Simulation summary

We ran r2SCAN+U on Mn4(PO4)3 (P-1) and found that its electron occupation of the 3d subshell per manganese atom is 5.1, its occupied Mn 3d band center relative to the valence band maximum is -2.75 eV, its electron occupation of the 3p subshell per phosphorus atom is 1.0, its occupied P 3p band center relative to the valence band maximum is -6.27 eV, its electron occupation of the 2p subshell per oxygen atom is 5.1 and its occupied O 2p band center relative to the valence band maximum is -4.09 eV.
When orthorhombic BaCaHgBi2 (Cmc2_1) is calculated with r2SCAN+rVV10, the electron occupation of the 5p subshell per barium atom is 6.0, the normalized first moment of the occupied Ba 5p projected density of states about EF is -14.26 eV, the electron occupation of the 5d subshell per mercury atom is 9.9, the normalized first moment of the occupied Hg 5d projected density of states about EF is -7.65 eV, the electron occupation of the 6s subshell per bismuth atom is 1.9 and the normalized first moment of the occupied Bi 6s projected density of states about EF is -10.93 eV.
We ran r2SCAN+rVV10 on rhombohedral Sn3Sb4 (R-3m) and found that its electron occupation of the 5p subshell per antimony atom is 3.3 and its normalized first moment of the occupied Sb 5p projected density of states about EF is -3.29 eV.
We ran r2SCAN on orthorhombic Ba4AuSi22 (Ama2) and found that its electron occupation of the 5p subshell per barium atom is 6.0, its normalized first moment of the occupied Ba 5p projected density of states about EF is -14.54 eV, its electron occupation of the 5d subshell per gold atom is 9.6, its normalized first moment of the occupied Au 5d projected density of states about EF is -5.80 eV, its electron occupation of the 3p subshell per silicon atom is 3.0 and its normalized first moment of the occupied Si 3p projected density of states about EF is -4.52 eV.